Calculations on a Zn atom (bonded to 5 O; 3.16 Å from the defect) at an O vacancy (charge 0; the missing O was bonded to 2 In and 1 Ga; nearest metals In at 1.5 Å, Ga at 1.7 Å, In at 2.5 Å, Zn at 3.2 Å and In at 3.5 Å) in InGaZnO$_{4}$ in a low-density amorphous state at 5.53 g/cm³ with r2SCAN (remark: such values missed their lab check; a learned potential made the glass; the sign means little, as η is near 1) yield a zinc-67 quadrupolar coupling C_Q of 18.4 MHz and an EFG asymmetry parameter η of 0.92. Calculations on an N atom (in C12H34N4Zr; bonded to H, 2 C and Zr) of reacted Zr(NEtMe)4 (turned into C12H34N4Zr (with H2 from the slab, on O)) on (101)-oriented α-cristobalite SiO$_{2}$ with a single-silanol surface concentration of 4.9 × 10¹⁴ cm⁻² (0.61 nm⁻² coverage) with HSE06 ΔSCF on r2SCAN+rVV10 geometries (remark: not checked against measurements; other products may be lower) yield a shift in nitrogen 1s binding energy from that of nitrogen bonded to 2 C and Zr in gaseous tetrakis(ethylmethylamino)zirconium of 3.10 eV. With r2SCAN+rVV10, we obtain for hexafluorobutadiene adsorbed on hydroxylated monoclinic HfO2(-111), with 2.3 terminal OH and 2.3 bridging OH per nm² (molecular adsorption, coverage 0.76 nm⁻²) (remark: a bond of the surface opens) a net charge of the adsorbed species by Bader partitioning of -0.15 e and a vacuum-level change caused by the adsorbate of 0.56 eV.